Calculated properties

* Sn5Ge4Si (space group Cm), neutral missing Sn atom (site 2 of 5), 30-atom cell: HSE06 density of states within about 0.4 eV of the Fermi energy 0.176 states/eV per atom
* ZrNbCo4 (space group F-43m), neutral missing Co atom, 24-atom cell: TM (remark: doubtful) density of states within about 0.4 eV of the Fermi energy 1.374 states/eV per atom, spin polarization ratio near the Fermi energy -13.93 %, total magnetization of the cell 5.081 Bohr magnetons, highest spin moment of any atom 1.072 Bohr magnetons
* A15 Nb3Ge (space group Pm-3n), Mg substituting for Nb, 4.17% Mg: HSE06 density of states within about 0.4 eV of the Fermi energy 0.681 states/eV per atom
* MgLaRh4 (space group F-43m), neutral missing La atom, 24-atom cell: HSE03 density of states within about 0.4 eV of the Fermi energy 0.714 states/eV per atom
* Ti2Ni2Ga (space group P4/mbm), neutral Ni vacancy, 30-atom cell: PBEsol density of states within about 0.4 eV of the Fermi energy 0.733 states/eV per atom
* YAu3Ga2 (space group P-1), neutral Ga self-interstitial, 24-atom cell: HSE06 density of states within about 0.4 eV of the Fermi energy 0.275 states/eV per atom
* A15 V3Ge: HSE06 density of states within about 0.4 eV of the Fermi energy 0.926 states/eV per atom
* Sr3Ru4Sn4 (space group I-43m), Pb atom occupying a Sn lattice site, 25% Pb: r2SCAN+rVV10 density of states within about 0.4 eV of the Fermi energy 0.659 states/eV per atom